fluorine-terminated m-HfO2(-111) with a F surface density of 18.3 nm⁻², reaction Hf* + 4 F* + 2 CO(g) → Hf vacancy + HfF4(CO)2(g) at a top Hf atom (originally bonded to 6 F; already out on the surface, 6.3 Å from its lattice site), restructured surface, 1.31 nm² supercell by RPBE//r²SCAN+rVV10 (remark: not checked against measurements; the surface has many rebuilt forms, and lower ones may exist; the surface is metastable, as it has a lower form) -> overall reaction energy per atom removed 0.75 eV
LaCl3 (10-10) surface, reaction La* + 3 Cl* + en(g) → La vacancy + LaCl3(en)(g) (en = ethylenediamine) at a top La atom (originally bonded to 8 Cl), surface unit cell of 1.96 nm² by rev-vdW-DF2//r²SCAN+rVV10 (remark: not checked against measurements) -> overall reaction energy per atom removed 2.51 eV
GaF3(01-12) at its sixfold site, reaction Ga* + 3 F* + SiBr4(g) → Ga vacancy + GaF2Br(g) + SiFBr3(g) at a top Ga atom (originally bonded to 6 F), 2.01 nm² cell by HSE06-D3(BJ)//r²SCAN+rVV10 (remark: r2SCAN+rVV10 missed its lab check on which materials etch) -> overall reaction energy per atom removed 3.07 eV